Task: estimate the HISS+SOC result for the (110) surface of SnPtO4 (space group I41md) (6.9 Å film) (remark: doubtful: it includes the strain energy of another functional's geometry).
Answer: specific surface energy 1.9 J/m^2

Task: estimate the HSE06 hybrid DFT result for the (010) surface of BaAuSbTe3 (space group P21/m) (8.9 Å film).
Answer: specific surface energy 0.2 J/m^2

Q: What does DFT-LDA give for the (11-20) surface of PbSnSSe (space group R3m) (8.4 Å film) (remark: doubtful: it includes the strain energy of another functional's geometry)?
A: The specific surface energy is 0.5 J/m^2.

Task: estimate the HSE06 hybrid DFT result for the (010) surface of MnFeS3 (space group P21/m) (11.3 Å film) (remark: doubtful: it includes the strain energy of another functional's geometry).
Answer: specific surface energy 0.8 J/m^2

Task: estimate the r2SCAN+D4 result for the (0 1 0) face of AuCu4 intermetallic (space group No. 71) (7.1 Å thick).
Answer: specific surface energy 1.8 J/m^2
In the lab, Cu0.8Au0.2 (alloy) shows a mean surface energy of 1.16 J/m² (1123 K).

Task: estimate the r2SCAN meta-GGA result for the (11-20) surface of Ba2H3I (space group P-3m1) (6.7 Å film).
Answer: specific surface energy 0.4 J/m^2

Q: What does PET-OMat-S (machine-learned potential) give for the (1 0 0) face of FePd3Cu intermetallic (space group No. 63) (7.8 Å thick)?
A: The specific surface energy is 1.6 J/m^2.

Q: What does Stillinger-Weber (force field) give for the (1 1 0) face of cadmium sulfide (CdS) (space group No. 136) (17.5 Å thick)?
A: The specific surface energy is 0.9 J/m^2.

Task: estimate the BEEF-vdW result for the (10-11) face of palladium telluride (Pd2Te3) (space group No. 166) (14.3 Å thick) (remark: doubtful: it includes the strain energy of another functional's geometry).
Answer: specific surface energy 0.5 J/m^2

Task: estimate the optB88-vdW result for the (0 0 1) face of Nb6Mo5Al intermetallic (space group No. 71) (20.3 Å thick) (remark: doubtful: it includes the strain energy of another functional's geometry).
Answer: specific surface energy 2.8 J/m^2

Q: What does MACE-MPA-0 (machine-learned potential) give for the (0 0 1) face of YCo4Sn6 intermetallic (space group No. 121) (13.9 Å thick)?
A: The specific surface energy is 1.0 J/m^2.

Task: estimate the r2SCAN meta-GGA result for the (0001) surface of Mg3YZn3 (space group P63/m) (9.1 Å film).
Answer: specific surface energy 0.9 J/m^2

Task: estimate the PET-MAD-S 1.6 (machine-learned potential) result for the (1 0 0) face of SrPdAuSn2 intermetallic (space group No. 129) (9.3 Å thick).
Answer: specific surface energy 0.7 J/m^2

Task: estimate the SOGGA result for the (001) surface of Au3Ag2In2 (space group C2/m) (13.2 Å film) (remark: doubtful: it includes the strain energy of another functional's geometry).
Answer: specific surface energy 1.0 J/m^2

Q: What does HSE12s give for the Ti3Ir2CuGaAl2 (0 1 0) surface (space group No. 38) (18.6 Å thick) (remark: doubtful: it includes the strain energy of another functional's geometry)?
A: The specific surface energy is 2.6 J/m^2.

Task: estimate the r2SCAN meta-GGA result for the (11-20) surface of RbNaHg2Br6 (space group R-3) (10.7 Å film).
Answer: specific surface energy 0.1 J/m^2

Q: What does DFT (PBEsol) give for the (1 1 0) face of Sc4Zr5 intermetallic (space group No. 139) (13.5 Å thick)?
A: The specific surface energy is 1.3 J/m^2.

Task: estimate the SCAN+rVV10 result for the (11-20) surface of MgCd3STe3 (space group R3m) (11.2 Å film) (remark: doubtful: it includes the strain energy of another functional's geometry).
Answer: specific surface energy 0.4 J/m^2

Q: What does DFT (PBEsol) give for the perovskite ScCrO3 (0 0 1) surface (7.5 Å thick) (remark: not the ground state)?
A: The specific surface energy is 1.7 J/m^2.

Task: estimate the DFT (PBEsol) result for the (10-11) face of FeCo4 intermetallic (space group No. 164) (8.5 Å thick).
Answer: specific surface energy 2.8 J/m^2

Q: What does r2SCAN meta-GGA give for the (0 0 1) face of cesium silver chloride (Cs2AgCl) (space group No. 63) (4.9 Å thick)?
A: The specific surface energy is 0.2 J/m^2.

Task: estimate the DFT (PBEsol) result for the (1 0 0) face of RuCo4Ni2 intermetallic (space group No. 107) (6.3 Å thick) (remark: doubtful: the cells may differ in a second way, such as a distortion that only some of them made, so their differences needn't come from the stated change).
Answer: specific surface energy 2.9 J/m^2

Task: estimate the r2SCAN+rVV10 result for the (10-10) face of Sc4Rh2CuZn intermetallic (space group No. 166) (5.3 Å thick) (remark: doubtful: it includes the strain energy of another functional's geometry).
Answer: specific surface energy 1.8 J/m^2

Task: estimate the r2SCAN meta-GGA result for the (010) surface of In3P2As (space group Cc) (12.6 Å film).
Answer: specific surface energy 0.6 J/m^2